First-principles data

Task: estimate the r²SCAN result for Nb$_{2}$HfN(100) surface in P4/nmm, tetragonal (d$_{slab}$ = 8.1 Å).
Answer: specific surface energy 2.40 J m⁻²

Task: estimate the PET-MAD-S 1.6 (machine-learned potential) result for Au$_{3}$Sc$_{4}$Ge(10$\bar{1}$0) surface in R$\bar{3}$m, rhombohedral (d$_{slab}$ = 4.1 Å).
Answer: specific surface energy 1.31 J m⁻²

Q: What does r²SCAN give for the (0001) facet of Rb₂KAs in P6₃/mmc (slab thickness = 10.7 Å)?
A: The specific surface energy is 0.17 J m⁻².

Task: estimate the EAM (force field) result for AuZr$_{3}$(110) surface in P4/mmm, tetragonal (d$_{slab}$ = 9.0 Å).
Answer: specific surface energy 1.26 J m⁻²

Q: What does MACE-MPA-0 (machine-learned potential) give for the (110) surface of Ba2SrMg in P4mm (6.0 Å film)?
A: The specific surface energy is 0.30 J m⁻².

Q: What does HSE12s give for the (100) surface of Zr3Cr2N5 in C2/m (8.8 Å film) (remark: doubtful: it includes the strain energy of another functional's geometry)?
A: The specific surface energy is 1.82 J m⁻².

Q: What does r²SCAN give for BiSnAg(100) surface in I4mm, tetragonal (d$_{slab}$ = 8.4 Å) (remark: doubtful: it includes the strain energy of another functional's geometry)?
A: The specific surface energy is 0.44 J m⁻².

Task: estimate the GGA-PBEsol result for RhTiGe(10$\bar{1}$0) surface in P6$_{3}$/mmc, hexagonal (d$_{slab}$ = 11.2 Å).
Answer: specific surface energy 2.11 J m⁻²

Q: What does r²SCAN give for Ga$_{2}$PSb(010) surface in C2/m, monoclinic (d$_{slab}$ = 3.7 Å)?
A: The specific surface energy is 0.39 J m⁻².

Task: estimate the r2SCAN+SOC result for MgBaAsF(100) surface in P4/nmm, tetragonal (d$_{slab}$ = 8.7 Å) (remark: doubtful: it includes the strain energy of another functional's geometry).
Answer: specific surface energy 0.80 J m⁻²

Task: estimate the r2SCAN+rVV10 result for Ni$_{3}$PtFe$_{3}$(100) surface in I4mm, tetragonal (d$_{slab}$ = 6.4 Å) (remark: doubtful: it includes the strain energy of another functional's geometry).
Answer: specific surface energy 2.60 J m⁻²

Task: estimate the GGA-PBEsol result for the (110) surface of CrNi5Zn4 in P4/mmm (5.5 Å film) (remark: doubtful: the cells may be in different spin or electronic states, so their differences needn't come from the stated change).
Answer: specific surface energy 2.05 J m⁻²

Task: estimate the r2SCAN+D3(BJ)-ATM result for RuBa$_{2}$O$_{2}$Se$_{2}$(010) surface in C2/m, monoclinic (d$_{slab}$ = 6.0 Å) (remark: doubtful: it includes the strain energy of another functional's geometry).
Answer: specific surface energy 0.82 J m⁻²

Task: estimate the r²SCAN result for FeSbTe(001) surface in P2$_{1}$/c, monoclinic (d$_{slab}$ = 5.9 Å) (remark: doubtful: it includes the strain energy of another functional's geometry).
Answer: specific surface energy 0.44 J m⁻²

Q: What does HSE12 give for the (010) surface of TiCo6Al5 in Cmmm (6.0 Å film) (remark: doubtful: it includes the strain energy of another functional's geometry)?
A: The specific surface energy is 2.34 J m⁻².

Q: What does HSE12s give for the (110) surface of CoTe2 in C2/m (10.0 Å film) (remark: doubtful: it includes the strain energy of another functional's geometry)?
A: The specific surface energy is 0.75 J m⁻².

Q: What does r²SCAN give for the (100) surface of MgRh2Ni in I-4m2 (7.5 Å film)?
A: The specific surface energy is 1.89 J m⁻².

Q: What does PET-OMat-S (machine-learned potential) give for the (11-20) surface of Al2B2P3Sb in R3m (5.5 Å film)?
A: The specific surface energy is 0.83 J m⁻².

Task: estimate the HSE result for AlCo$_{3}$(110) surface in Fm$\bar{3}$m, cubic (d$_{slab}$ = 7.9 Å) (remark: doubtful: it includes the strain energy of another functional's geometry).
Answer: specific surface energy 1.84 J m⁻²

Task: estimate the r²SCAN result for the (001) surface of La2PdAs in Cmcm (8.7 Å film).
Answer: specific surface energy 1.12 J m⁻²

Task: estimate the BEEF-vdW result for SnPtTe(100) surface in Pca2$_{1}$, orthorhombic (d$_{slab}$ = 6.5 Å) (remark: doubtful: it includes the strain energy of another functional's geometry).
Answer: specific surface energy 0.72 J m⁻²

Q: What does r²SCAN give for the (110) surface of In2Ti2O7 in C2/m (10.4 Å film)?
A: The specific surface energy is 1.09 J m⁻².

Q: What does DFT-LDA give for GaCo$_{2}$Nb$_{2}$Sb(110) surface in I$\bar{4}$2d, tetragonal (d$_{slab}$ = 6.1 Å) (remark: doubtful: it includes the strain energy of another functional's geometry)?
A: The specific surface energy is 2.60 J m⁻².

Task: estimate the EAM (force field) result for Pt$_{3}$CoFe$_{2}$(010) surface in Cmmm, orthorhombic (d$_{slab}$ = 5.7 Å).
Answer: specific surface energy 2.61 J m⁻²

Q: What does HSE give for Al$_{2}$InScN$_{4}$(010) surface in C2/m, monoclinic (d$_{slab}$ = 7.6 Å) (remark: doubtful: it includes the strain energy of another functional's geometry)?
A: The specific surface energy is 2.54 J m⁻².

Q: What does DFT-LDA give for Al$_{12}$Ni(001) surface in Im$\bar{3}$, cubic (d$_{slab}$ = 11.2 Å) (remark: doubtful: it includes the strain energy of another functional's geometry)?
A: The specific surface energy is 1.09 J m⁻².

Task: estimate the r²SCAN result for Mo$_{11}$V(001) surface in Immm, orthorhombic (d$_{slab}$ = 13.2 Å).
Answer: specific surface energy 2.99 J m⁻²

Task: estimate the GGA-PBEsol result for the (110) surface of γ-CuI in F-43m (10.5 Å film).
Answer: specific surface energy 0.16 J m⁻²

Task: estimate the GGA-PBEsol result for Cu$_{3}$RuY$_{4}$(110) surface in P4/mmm, tetragonal (d$_{slab}$ = 12.0 Å).
Answer: specific surface energy 1.29 J m⁻²

Q: What does GGA-PBEsol give for VMnRbBr$_{6}$(11$\bar{2}$0) surface in P312, trigonal (d$_{slab}$ = 10.0 Å)?
A: The specific surface energy is 0.17 J m⁻².

Task: estimate the r2SCAN+SOC result for Zn$_{5}$Pd$_{4}$Zr(110) surface in P4/mmm, tetragonal (d$_{slab}$ = 8.7 Å) (remark: doubtful: it includes the strain energy of another functional's geometry).
Answer: specific surface energy 1.39 J m⁻²

Task: estimate the GGA-PBEsol result for Zn$_{4}$AuPt$_{3}$(110) surface in P4/mmm, tetragonal (d$_{slab}$ = 8.1 Å).
Answer: specific surface energy 1.68 J m⁻²